Calculated properties

At the r2SCAN level, Gd3Si2O8Br (Ima2) shows a bulk modulus of 105 GPa.

At the optB86b-vdW level, In3O4F (P-3) shows a volume of 13.2 Å³ per atom.

At the r2SCAN+rVV10 level, CsY10O10 (cesium yttrium oxide) (I4/mmm) shows a density of 3.96 g/cm³.

According to r2SCAN, NaZn2AlO4 (sodium zinc aluminum oxide) (Pmn21) has a magnetic moment of 0.00 μB per atom.

According to r2SCAN, the Hf-Ni compound HfNi7 (Fm-3m) has a bulk modulus of 199 GPa.

At the HSE06 level, K2PtCl6-type ZrRb2Cl6 shows a calculated least direct gap of 4.84 eV.

At the r2SCAN level, CuTi4Te8 (P3m1) shows a bulk modulus of 32 GPa.

According to r2SCAN, MgBeO2 (magnesium beryllium oxide) (I-42d) has a magnetic moment of 0.00 μB per atom.